1. a-HfO<sub>2</sub> with a surface OH coverage of 6.7 per nm², reaction HfCl4 → HfCl3* + Cl* at a full inhibitor layer of dichlorodimethylsilane (bound by SiMe2Cl2 + H* → SiC2H6Cl* + HCl; 3.3 per nm²), less one molecule per cell,, 1.19 nm² cell: ωB97M-V//r2SCAN+rVV10 (remark: not checked against measurements; an unconfirmed saddle; one patch of a glass that a learned potential made) TS energy relative to separated reactants -0.39 eV, reaction barrier from the adsorbed state 1.01 eV, change in transition-state energy due to the inhibitor (inhibited − uninhibited, most favorable site on each) 2.16 eV